Within DD-RSH-CAM, C2H4Se2 (space group No. 33) is found to have a calculated smallest valence-to-conduction band gap at the same k-point of 3.841 eV.
SnGe2SiSe8 (space group No. 81) ((100) plane strained biaxially by +1%) was studied in LAK, where its calculated smallest valence-to-conduction band gap at the same k-point equals 2.430 eV.
SbNO (space group No. 24) (-4.5% uniaxial deformation along [001], cell otherwise fixed) was studied in HSE06, where its calculated smallest valence-to-conduction band gap at the same k-point equals 2.894 eV, its orientationally averaged effective hole mass (harmonic average) equals 3.013 m_0, its energy difference ΔE with respect to the unstrained lattice equals 4.294 meV per atom and its σ (uniaxial, tension positive) equals -1.460 GPa.
Within mBEEF, C2H6N10S2 (space group No. 2) (pressurized to 1.5 GPa) is found to have a calculated smallest valence-to-conduction band gap at the same k-point of 2.428 eV.
Within r2SCAN, Pb2Zn5S5Se2 (space group No. 160) (constrained to the Cd2Zn5S5Se2 lattice) is found to have a calculated smallest valence-to-conduction band gap at the same k-point of 1.513 eV.
CH6F6N3As (space group R-3m) (at 4.5 GPa) was studied in HSE06+D3(BJ), where its calculated smallest valence-to-conduction band gap at the same k-point equals 5.271 eV.
K5AgO2Se (space group No. 123) (uniaxial strain ε = +2% along [001]) was studied in HISS, where its calculated smallest valence-to-conduction band gap at the same k-point equals 3.347 eV and its orientationally averaged effective hole mass (harmonic average) equals 1.611 m_0.
Within r2SCAN+rVV10, C2H9N11O8 (space group No. 15) (pressurized to 0.5 GPa) is found to have a calculated smallest valence-to-conduction band gap at the same k-point of 3.307 eV.
stannite-type Cu2HgGeS4 ((100) biaxial strain, ε∥ = +2%, ε⊥ = 0) was studied in HSE12+SOC, where its calculated smallest valence-to-conduction band gap at the same k-point equals 1.501 eV, its energy difference ΔE with respect to the unstrained lattice equals 7.394 meV per atom and its mean biaxial stress (tension positive) equals 2.814 GPa. As measured, unstrained Cu2HgGeS4 (high-temperature orthorhombic, Pmn21) has a band gap of 1.6 eV.
Within MS2, delta-tripotassium hexafluoroaluminate (relaxed from Immm) is found to have a calculated smallest valence-to-conduction band gap at the same k-point of 6.890 eV.
Within GW (G0W0@r2SCAN), antiperovskite Ca3SnO ((110) plane strained biaxially by +1.5%) is found to have a calculated smallest valence-to-conduction band gap at the same k-point of 0.767 eV.
C18H8N4O2 (space group No. 12) (pressurized to 1 GPa) was studied in optB86b-vdW, where its calculated smallest valence-to-conduction band gap at the same k-point equals 1.371 eV.